Computed values

Q: What does DFT (LDA) give for Ti substituting for Sb in a sheet of Bi4Sb2Te9 (1 in 4) (remark: doubtful)?
A: The work function φ is 4.49 eV.

Task: estimate the DFT (LDA) result for a thin (001)-oriented layer of AuCu₅ (~13 Å thick ({111} of the parent cubic lattice)).
Answer: work function φ 5.10 eV

Task: estimate the DFT (PBEsol) result for the (010) surface of CaHfSi2 [Amm2] (8.0 Å film).
Answer: work function φ 3.20 eV

Q: What does r2SCAN+rVV10+SOC give for a two-dimensional crystal of PbSnSe₂Te [#160] (2-layer stack) (remark: doubtful)?
A: The work function φ is 6.02 eV.